When an ordered alloy with Sn substituting for 1 of 16 Ge atoms in Ge (space group No. 227) (neutral Ge15Sn supercell, space group R3m, uniaxial tension along [111], all other stress components relaxed) is calculated with DFT-r2SCAN, the distance between the Ge-Ge neighbours that the load stretches most (at 12.5% tensile strain) is 2.774 Å, the distance between the Ge-Ge neighbours that the load stretches most (at 15% tensile strain) is 2.849 Å, the distance between the Ge-Ge neighbours that the load stretches most (at 17.5% tensile strain) is 2.967 Å and the distance between the Ge-Ge neighbours that the load stretches most (at 20% tensile strain) is 3.098 Å.